DFT results

Crystal	Space group	System	Functional	Result
NbSnS2Se2	P3m1	+1.6% biaxial strain in the (0001) plane	rev-vdW-DF2	density of states within about 0.2 eV of the Fermi level 0.456 states/eV per atom; energy relative to the unstrained cell 5.204 meV/atom; mean in-plane stress, positive in tension 2.258 GPa
Mo1 Re1 S1 Se3	P3m1, no. 156	-	LDA	density of states within about 0.2 eV of the Fermi level 0.488 states/eV per atom
Mo1 Re1 Se4	P-6m2, no. 187	at p = 1.5 GPa	MS2	density of states within about 0.2 eV of the Fermi level 0.553 states/eV per atom
ordered Ta0.4Nb0.6N	P-6m2, no. 187	-	SCAN	density of states within about 0.2 eV of the Fermi level 0.057 states/eV per atom